Computed values

When the recoil ejection of Br from the surface of aminated monoclinic HfO2(001), with 3.8 bridging NH2 and 3.8 bridging OH per nm², then modified (NH2 replaced by Br: 2.8 per nm²) (Br atom 0.15 Å below the topmost atom, with 2 Br-Hf bonds to the surface, 5.984 eV recoil along the outward surface normal, 1.06 nm² cell, 0 K, single trajectory) is calculated with r2SCAN molecular dynamics, the normal kinetic energy of the Br atom at 14.8 fs is 5.41 eV, the normal kinetic energy of the Br atom at 28.3 fs is 4.67 eV, the normal kinetic energy of the Br atom at 43.3 fs is 3.97 eV, the normal kinetic energy of the Br atom at 61.3 fs is 3.35 eV, the normal kinetic energy of the Br atom at 79.3 fs is 2.90 eV and the normal kinetic energy of the Br atom at 98.8 fs is 2.52 eV.